Simulation summary

formula, space group, system, theory, remark, result
orthorhombic silver thioarsenate (Ag3AsS4), "Pmn2_1, orthorhombic", +6.75% [100]/[010] shear strain, DFT (PBEsol), -, energy relative to the unstrained cell 4.130 meV/atom; shear stress 0.902 GPa
orthorhombic ScHfAu4Si2, "Amm2, orthorhombic", constrained to the ScHfPt4Si2 lattice, DFT (r2SCAN), -, mean distance to the nearest neighbour 2.555 Å; mean distance from the Au site to its 3 nearest neighbours 2.498 Å
cubic perovskite BaVO3, -, "+3% strain along [111], no Poisson relaxation", DFT (PBEsol), doubtful, largest spin moment on one atom 0.292 μB
hexagonal Pt2Si3, "P6_3/mmc, hexagonal", -, MS1, -, theoretical band gap 0.00 eV
cubic NbRu2Mg, "Fm-3m, cubic", -, PBEsol+DMFT, -, largest lasting moment of a d shell in the paramagnet 0.068 μB; largest instantaneous moment of a d shell 1.696 μB; mass enhancement of the quasiparticles 1.128
orthorhombic PbZn2STe2, "Imm2, orthorhombic", -, PET-OMat-S (machine-learned potential), -, lowest optical phonon at the zone centre (negative if imaginary) 33.34 cm⁻¹
AlB2-type tantalum diboride, -, -, HSE12s, -, density of states within about 0.2 eV of the Fermi level 0.286 states/eV per atom; mean Fermi velocity 10.13 10⁵ m/s
CdSiCl6, R-3, -, DFT (r2SCAN), -, volume 22.2 Å³/atom